Computed values

Within LAK on r2SCAN geometries, an In atom (bonded to 6 O; 2.90 Å from the defect) at an O vacancy with one H 2.4 Å away (charge -1; as H on metal; the missing O was bonded to 1 In and 2 Ga; the metals nearest to the vacant site are Ga at 1.3 Å, In at 1.9 Å, Ga at 2.2 Å, Ga at 3.6 Å and In at 3.6 Å) in amorphous indium-gallium oxide (1:1 In:Ga) (remark: such values missed their lab check, which had only other elements; a learned potential made the glass; metals trap two of the electrons, and in HSE06 such forms are almost never as stable as charge +1) is found to have a ¹¹⁵In NMR quadrupolar coupling parameter C_Q of 191 MHz.

An In atom (bonded to 5 O; 2.87 Å from the defect) at interstitial H (charge +1; as a hydroxyl; nearest metals In at 2.6 Å, In at 2.7 Å, In at 2.8 Å, In at 2.9 Å and In at 3.0 Å) in amorphous indium-zinc oxide (5:1 In:Zn) was studied in r²SCAN (remark: such values missed their lab check, which had only other elements; a learned potential made the glass), where its ¹¹⁵In NMR quadrupolar coupling parameter C_Q equals -244 MHz and its asymmetry parameter η of the electric field gradient tensor equals 0.37.

An In atom (bonded to 5 O; 3.48 Å from the defect) at an O vacancy holding two H (charge 0; as two H on metals; the missing O was bonded to 2 In and 1 Ga; nearest metals In at 1.8 Å, Ga at 2.0 Å, In at 2.9 Å, Zn at 3.1 Å and In at 3.3 Å) in a-InGaZnO (In:Ga:Zn = 3:1:1) was studied in LAK on r2SCAN geometries (remark: such values missed their lab check, which had only other elements; a learned potential made the glass; includes a lasting rearrangement of the glass), where its ¹¹⁵In NMR quadrupolar coupling parameter C_Q equals -205 MHz.

An In atom (bonded to 4 O at 2.00 to 2.17 Å) in amorphous indium-gallium oxide (3:1 In:Ga) (defect-free, quenched sample 5) was studied in r²SCAN (remark: such values missed their lab check, which had only other elements; a learned potential made the glass), where its ¹¹⁵In NMR quadrupolar coupling parameter C_Q equals -309 MHz and its asymmetry parameter η of the electric field gradient tensor equals 0.58.

Within r²SCAN, an In atom (bonded to 5 O and 1 H; to 6 O without the defect; 2.01 Å from the defect) at an O vacancy holding one H (charge +1; as H on metal; the missing O was bonded to 4 In; nearest metals In at 2.1 Å, In at 2.3 Å, In at 2.5 Å, In at 2.6 Å and Ga at 3.3 Å) in a-InGaZnO (In:Ga:Zn = 4:1:1) (remark: such values missed their lab check, which had only other elements; a learned potential made the glass; the sign means little, as η is near 1) is found to have a ¹¹⁵In NMR quadrupolar coupling parameter C_Q of 178 MHz and an asymmetry parameter η of the electric field gradient tensor of 0.99.

Within LAK on r2SCAN geometries, an In atom (bonded to 6 O; 2.64 Å from the defect) at interstitial H (charge +1; as a hydroxyl; nearest metals In at 2.6 Å, In at 2.6 Å, In at 2.7 Å, Zn at 2.8 Å and Zn at 2.9 Å) in amorphous indium-zinc oxide (2:1 In:Zn) (remark: such values missed their lab check, which had only other elements; a learned potential made the glass; the sign means little, as η is near 1) is found to have a ¹¹⁵In NMR quadrupolar coupling parameter C_Q of -112 MHz.

Within r²SCAN, an In atom (bonded to 6 O; 2.60 Å from the defect) at interstitial H (charge +1; as a hydroxyl; nearest metals Zn at 2.4 Å, Zn at 2.5 Å, Zn at 2.5 Å, In at 2.6 Å and In at 2.7 Å) in a-InGaZnO (In:Ga:Zn = 5:1:3) (remark: such values missed their lab check, which had only other elements; a learned potential made the glass; the structure isn't a minimum in HSE06; includes a lasting rearrangement of the glass) is found to have a ¹¹⁵In NMR quadrupolar coupling parameter C_Q of -176 MHz and an asymmetry parameter η of the electric field gradient tensor of 0.60.

Within LAK on r2SCAN geometries, an In atom (bonded to 5 O; 3.85 Å from the defect) at an O vacancy holding one H (charge -1; as H on metal; the missing O was bonded to 3 In and 1 Zn; nearest metals In at 1.6 Å, In at 2.0 Å, Zn at 2.3 Å, In at 2.7 Å and In at 3.6 Å) in amorphous indium-zinc oxide (1:3 In:Zn) (remark: such values missed their lab check, which had only other elements; a learned potential made the glass; it may ionize in a larger cell; metals trap two of the electrons, and in HSE06 such forms are almost never as stable as charge +1) is found to have a ¹¹⁵In NMR quadrupolar coupling parameter C_Q of 221 MHz.

An In atom (bonded to 5 O; 3.98 Å from the defect) at an O vacancy (charge 0; the missing O was bonded to 3 In and 1 Ga; nearest metals In at 1.7 Å, In at 2.3 Å, Ga at 2.5 Å, Ga at 2.8 Å and In at 2.8 Å) in amorphous In-Ga-Zn oxide (In:Ga:Zn = 2:3:1) was studied in LAK on r2SCAN geometries (remark: such values missed their lab check, which had only other elements; a learned potential made the glass), where its ¹¹⁵In NMR quadrupolar coupling parameter C_Q equals 183 MHz.

An In atom (with a share of the trapped electrons; neighbours O at 2.18, 2.21, 2.25 and 2.56 Å; nearest metal In at 3.06 Å; 3.71 Å from the defect) at interstitial H (charge -1; as a hydroxyl; nearest metals Ga at 2.4 Å, In at 2.8 Å, Ga at 2.9 Å, Ga at 3.1 Å and Ga at 3.4 Å) in amorphous indium-gallium oxide (1:2 In:Ga) was studied in HSE06 on r2SCAN geometries (remark: such values missed their lab check, which had only other elements; a learned potential made the glass; metals trap two of the electrons, and in HSE06 such forms are almost never as stable as charge +1), where its ¹¹⁵In NMR quadrupolar coupling parameter C_Q equals -337 MHz and its asymmetry parameter η of the electric field gradient tensor equals 0.54.

An In atom (bonded to 6 O at 2.12 to 2.40 Å) in amorphous indium-gallium oxide (2:1 In:Ga) (defect-free, quenched sample 8) was studied in HSE06 on r2SCAN geometries (remark: such values missed their lab check, which had only other elements; a learned potential made the glass), where its ¹¹⁵In NMR quadrupolar coupling parameter C_Q equals 147 MHz.

Within HSE06 on r2SCAN geometries, an In atom (bonded to 6 O at 2.12 to 2.26 Å) in amorphous In2O3 (defect-free, quenched sample 6) (remark: such values missed their lab check, which had only other elements; a learned potential made the glass) is found to have a ¹¹⁵In NMR quadrupolar coupling parameter C_Q of 177 MHz.